Simulation summary

CrNiPt2Cd2 in R3m; PET-OMat-S (machine-learned potential) (remark: not the ground state; without LO-TO splitting); top optical phonon: 169 cm-1
ordered InAs0.25Sb0.75 in Amm2; DFT (PBEsol); volume: 33 Å³/atom
AlAs2Ga2P in Imm2, +1% isotropic strain within the (001) plane; DFT (PBE) (remark: doubtful); mean electronic relative permittivity: 11.67; long-wavelength refractive index (mean over directions): 3.416
O6Pb2ScTa in Pmm2, uniaxial ε_[001] = +2%, ε⊥ = 0; DFT (PBE); mean electron mass: 0.36 m_e
ordered Sc0.75Al0.25N in R-3m; DFT (PBE); shear modulus (Hill average): 145.3 GPa; Young's modulus (Hill average): 353.6 GPa; elastic constant C11: 417.6 GPa; elastic constant C12: 116.8 GPa; elastic constant C13: 87.25 GPa
ordered CdSe0.2Te0.8 in R3m; revTPSS; hole mass (harmonic mean over directions): 0.180 m_e
S2Se2SnW in P2/m; rev-vdW-DF2; density of states within about 0.2 eV of the Fermi level: 0.399 states/eV per atom
Mo5Ni in Cmmm, at a pressure of 7.5 GPa; DFT-LDA; density of states within about 0.2 eV of the Fermi level: 0.987 states/eV per atom